Simulation summary

- slab of Si(100)-(2×1) with each dimer atom capped by one H and 1.7 caps per nm² subsequently exchanged for F, recoil ejection of SiF from the surface, SiF with 3 Si-Si bonds to the surface given 8.683 eV of translational energy straight out along the normal, its Si starting 1.51 Å under the highest atom, single run in a 1.18 nm² cell at 0 K: r2SCAN molecular dynamics normal kinetic energy of SiF at 101.8 fs 0.99 eV, normal kinetic energy of SiF at 128.8 fs 0.71 eV
- Si0.5Ge0.5(100)-(2×1), with one H on each dimer atom, then modified (H replaced by F: 1.6 per nm²), recoil ejection of SiF from the surface, COM kick to SiF along the outward normal, E_recoil = 7.469 eV, 3 Si-Ge bonds to slab, group's Si at depth 1.53 Å from topmost atom, A_cell = 1.22 nm², T = 0 K, one run: r2SCAN molecular dynamics normal kinetic energy of SiF at 10.3 fs 6.39 eV, normal kinetic energy of SiF at 20.8 fs 4.43 eV, normal kinetic energy of SiF at 32.8 fs 2.95 eV, normal kinetic energy of SiF at 49.3 fs 2.22 eV, normal kinetic energy of SiF at 65.8 fs 1.76 eV, normal kinetic energy of SiF at 86.8 fs 1.24 eV
- restructured variant of non-crystalline Si3N4 carrying both NH and F, recoil ejection of SiF from the surface, COM kick to SiF along the outward normal, E_recoil = 16.52 eV, 3 Si-N bonds to slab, group's Si at depth 1.49 Å from topmost atom, A_cell = 1.16 nm², T = 0 K, one run: r2SCAN molecular dynamics (remark: a learned potential made the glass) normal kinetic energy of SiF at 81.41 fs 1.42 eV, normal kinetic energy of SiF at 103.91 fs 1.09 eV